Formula, Symmetry, Functional, Bulk modulus K [GPa]
TiNiP2, P63/mmc, r2SCAN, 163
trigonal Mo2 S1 Se3, P3m1, r²SCAN+rVV10, 52
orthorhombic Ge3 In3 La2, Pmmm, r2SCAN, 63
orthorhombic Ga1 Pr2, Pnma, r²SCAN+rVV10, 49
tetragonal Bi2 Br1 Cl1 O2, P4/nmm, r²SCAN+D4, 46
orthorhombic In4 La1 Ni1, Cmcm, r2SCAN, 71
Mg3Ru2, P4132, r2SCAN, 116
hexagonal Al1 C2 Sn1 Zr4, P-6m2, r2SCAN, 135
trigonal Bi4 Ge1 Se4, P-3m1, r²SCAN+D4, 38
orthorhombic Au2 Mg3 Tm1, Pmc21, r2SCAN, 74
K2NiF4-type Rb2MgF4, I4/mmm, r2SCAN, 47
ThIr2Ge2, P4/nmm, r2SCAN, 189